First-principles data

aqueous [BaF(OH)(H2O)7], distorted tricapped trigonal prismatic, singlet
functional: ωB97M-V/SMD//B3LYP-D4 with no outer waters
intrinsic atomic orbital charge on Ba: 1.84 e
intrinsic atomic orbital charge on the F ligand: -0.80 e
mean intrinsic atomic orbital charge per water ligand: -0.03 e
intrinsic atomic orbital charge on the hydroxide ligand: -0.82 e
intrinsic atomic orbital charge on the most positive H: 0.423 e

C (space group Fd-3m), Ni on C's site, net spin 0 μB at charge +2 and 1 μB at charge +1
functional: HISS + one-dimensional multiphonon theory with HSE06 coupling
remark: such values missed their lab check badly, and real capture can be far faster
direct multiphonon capture cross-section at 300 K (hole capture at charge +1): 5.1e-18 cm²

GaAs (space group F-43m), Sb on As's site at the intrinsic stacking fault on (111), charge 0
functional: r²SCAN (VASP)
remark: not checked against measurements
segregation energy (on the site nearest the fault plane, negative if bound): -0.027 eV

4H-SiC, pair made of a Si-on-C antisite and a C vacancy defect, 4H polytype, charge 0, on the C site with 4 Si at 1.89 Å and the C site with 4 Si at 1.88 to 1.90 Å, atom: C with 4 Si at 1.90 to 1.97 Å, 2.9 Å from the defect
functional: r²SCAN ΔSCF
remark: such values missed their lab check
core-level C 1s binding-energy shift (relative to the same site in the perfect crystal): 0.27 eV
core-level C 1s binding-energy shift (relative to the mean over C's sites in the perfect crystal): 0.30 eV
initial-state part of the C 1s shift (relative to the same site in the perfect crystal): 0.47 eV
final-state (screening) part of the C 1s shift (relative to the same site in the perfect crystal): -0.20 eV

TaSi2 (space group P6222), Ta-Si divacancy
functional: DFT-PBEsol
remark: not checked against measurements
binding energy (positive if they attract) (Si vacancy and Ta vacancy): 0.07 eV

nonpolar orthorhombic Pbcn polymorph of HfO₂ in which La occupies 6.25% and Al occupies 6.25% of the metal sites while vacancies on 3.12% of the O sites maintain electroneutrality, unstressed, disorder represented by a single Hf₂₈La₂Al₂O₆₂ quasirandom cell
functional: DFT-r2SCAN
remark: not checked against measurements; the polar phase is strongly distorted
energy relative to the polar Pca21 phase: 15.7 meV per formula unit

gas-phase reaction Mg(CF3)2 → Mg(CF3) + CF3
functional: a collision-limit estimate on ωB97M(2)//PBE0-D3(BJ)
remark: not checked against measurements
log10 of an upper bound on the high-pressure rate constant in s⁻¹ (200 °C): -10.4
log10 of an upper bound on the high-pressure rate constant in s⁻¹ (300 °C): -5.4
log10 of an upper bound on the high-pressure rate constant in s⁻¹ (400 °C): -1.8

the gas-phase dissociation RuH(CO)2 → Ru(CO)2 + H
functional: r²SCAN-D4//ωB97X-D3(BJ)
remark: not checked against measurements
bond dissociation energy at 0 K: 2.67 eV

clean W(110), C atom (bonded to 3 C) of intact adsorbed Ru(EtCp)2, at a coverage of 0.88/nm²
functional: r²SCAN+rVV10
remark: partly dissociated, with a bond stretched by over 18%
shortest bond length C-C: 1.40 Å
longest bond length C-C: 1.49 Å
height above the adsorbate-free surface's top heavy atom: 3.2 Å

benzaldehyde adsorbed on Si(100)-(2×1), with one Cl on each dimer atom, coverage 0.85 per nm², reacted: its O on 1 Si, 1 of its C on 1 Si, inserted into a surface bond, and in the surface 1 Si-Si bond opened
functional: rev-vdW-DF2//r²SCAN+rVV10
remark: not checked against measurements; other products may be lower
reactive adsorption energy from the gas (negative if exothermic): -0.78 eV

amorphous HfSiO4, reaction Si-O + H2O → Si-OH + H-O of one molecule with one Si-O bond, at one 1.65 Å bond picked for a low transition state, with the attacked Si bonded to 4 O, and the leaving O to 1 Si and 2 Hf at angles of 102° and 127° to the bond
functional: transition-state theory on r²SCAN+rVV10
remark: not checked against measurements; a learned potential made the glass; other bonds change too; the search is unsure in glasses with a metal; the highest of 2 saddles; rough, as the saddle's unstable mode wasn't resolved; the attacked bond doesn't fully break; a higher saddle may lie on the way; no tunnelling or back reaction
log10 of the rate per bond in s⁻¹ (in equilibrium with the gas at 1 bar, 400 °C): 6.5
log10 of the rate per bond in s⁻¹ (in equilibrium with the gas at 1 bar, 900 °C): 5.7

an S vacancy near the interface of amorphous HfO2 on monolayer MoS2, 1.5 Å into the monolayer MoS2 from interface 1, total charge 0, reaction: the S vacancy + H2 → 2 H on its cations
functional: RPBE + transition-state theory with a kT/h prefactor
remark: one path at one site in one model; not checked against measurements
log10 of the zero-point-corrected forward rate per second (at 125 °C): 7.9
log10 of the zero-point-corrected forward rate per second (at 400 °C): 10.2
log10 of the zero-point-corrected reverse rate per second (at 125 °C): 3.2
log10 of the zero-point-corrected reverse rate per second (at 400 °C): 7.4

reaction CH₃CHC(O)CHCHCHC* + O* → CH₂CHC(O)CHCHCHC* + OH* on the Rh(111) surface
functional: harmonic transition-state theory on rev-vdW-DF2
remark: this method missed its lab check on barriers; the barrier may be too low, as DFT didn't follow the whole path
log10 of the forward rate constant in s⁻¹ (200 °C, per site at unit coverages): 1.3
log10 of the forward rate constant in s⁻¹ (300 °C, per site at unit coverages): 3.3
log10 of the forward rate constant in s⁻¹ (400 °C, per site at unit coverages): 4.7
log10 of the backward rate constant in s⁻¹ (300 °C, per site at unit coverages): 4.6

alpha-GaN, pair made of a P-for-N substitution and a F interstitial, charge +1, atom: P with 1 F at 1.68 Å and 3 Ga at 2.20 to 2.22 Å, part of the defect
functional: PBEsol ΔSCF on r²SCAN geometries
remark: such values missed their lab check, which had only other elements
core-level P 2p binding-energy shift (relative to P on Ga's site at charge +2): -3.48 eV

antipolar orthorhombic (Pbca) Hf0.5Zr0.5O2 with Gd on 6.25% of the cation sites, Ge on 3.12% of the cation sites and compensating vacancies on 1.56% of the O sites, stress-free, one quasi-random Zr15Hf14Gd2GeO63 cell
functional: DFT (LDA)
remark: not checked against measurements
energy relative to the polar Pca21 phase: -9.0 meV per formula unit

monoclinic ZrO₂ (space group P2₁/c, monoclinic), B interstitial
functional: DFT-r2SCAN
Bader charge of the B atom (defect charge +3): 2.39 e
Bader charge of the B atom (defect charge +1): 1.17 e
Bader charge of the B atom (defect charge -1): 0.45 e

CrB-type TaB
functional: r²SCAN + Boltzmann transport
remark: this method missed its lab check
phonon-limited resistivity at 673 K (along a): 30.7 μΩ cm
phonon-limited resistivity at 673 K (along b): 21.5 μΩ cm
phonon-limited resistivity at 673 K (along c): 20.6 μΩ cm
phonon-limited resistivity at 673 K (averaged over directions): 23.5 μΩ cm

bare TiN(100) slab, reaction CHO2* → H* + CO2 at a full inhibitor layer of HCOOH (bound by HCOOH → CHO2* + ½ H2; 5.6 per nm²), 1.78 nm² periodic slab model
functional: rev-vdW-DF2//r²SCAN+rVV10
remark: r2SCAN+rVV10 missed its lab check on layers' densities and losses; a higher saddle may lie on the way
activation barrier: 2.07 eV

reaction C2H2* → 2 CH* on Ir(111) precovered with 7.8 CH per nm², periodic surface cell of 1.03 square nanometres
functional: harmonic transition-state theory on optB88-vdW//rev-vdW-DF2
remark: the same calculation in rev-vdW-DF2 missed its lab check on clean surfaces' barriers; the barrier may be too high, as the path starts above the reactants' lowest state; any barrier to entering the layer is left out
log10 of the reaction probability per collision from the gas (300 °C, if the layer doesn't block it): 0.0

hydroxylated (001) surface of anatase TiO₂, bearing 4.7 terminal OH groups per square nanometre, reaction O-H* + InMe3 → O-InMe2* + CH4 (first ligand exchange), 1.28 nm² simulation cell
functional: transition-state theory on rev-vdW-DF2//r²SCAN+rVV10
remark: r2SCAN+rVV10 missed its lab check on barriers
log10 of the rate of crossing the barrier in s⁻¹ (from the gas at 1 Torr, per free site, 200 °C): 4.6
log10 of the rate of crossing the barrier in s⁻¹ (from the gas at 1 Torr, per free site, 300 °C): 3.7
log10 of the rate of crossing the barrier in s⁻¹ (from the gas at 1 Torr, per free site, 400 °C): 3.2
log10 of the rate constant of crossing the barrier in s⁻¹ (from the adsorbed state, 100 °C): 10.0
log10 of the rate constant of crossing the barrier in s⁻¹ (from the adsorbed state, 200 °C): 10.7
log10 of the rate constant of crossing the barrier in s⁻¹ (from the adsorbed state, 300 °C): 11.1

TaO(C₆H₄O₂)(OH)₂(H₂O)⁻ (aq), distorted octahedral, singlet, ligand bound by 2 phenolic O; ligand, in any protonation state: catecholate
functional: B3LYP-D4/C-PCM with no outer waters
highest harmonic wavenumber: 3828 cm-1

HfZrO₄ (space group Pc, monoclinic), pair made of an O vacancy defect and an O vacancy defect, ordered alloy, ground-state structure in each charge state
functional: DFT-HSE06
remark: the supercell may bias an open shell's anisotropy; its two charges lie on unlike sites or axes; not checked against measurements
transition level above the valence band top at a hydrostatic volume change of -1.5% (+2/+1): 3.824 eV
transition level above the valence band top at a hydrostatic volume change of +1.5% (+2/+1): 3.871 eV
transition level above the valence band top at -2% biaxial strain in the (001) plane (+2/+1): 3.870 eV
transition level above the valence band top at -1% strain under uniaxial stress along [100] (+2/+1): 3.850 eV
transition level above the valence band top at +1% strain under uniaxial stress along [100] (+2/+1): 3.840 eV

Mo₃Al (space group Pm3̄n, cubic), unsupported nanowire of diameter 0.48 nm with its axis along [100], made, 6 atoms per unit cell, composition Al₂Mo₄
functional: DFT-r2SCAN
density of states at the Fermi level: 0.616 states/(eV atom)

oxygen vacancy (V_O) in amorphous indium gallium zinc oxide with In:Ga:Zn = 2:1:3, 162-atom model no. 6
functional: DFT-r2SCAN
remark: a learned potential made the glass; not checked against measurements; the RPA puts such levels lower in energy
transition level below conduction band (+2/0, between each charge's most stable site): -0.58 eV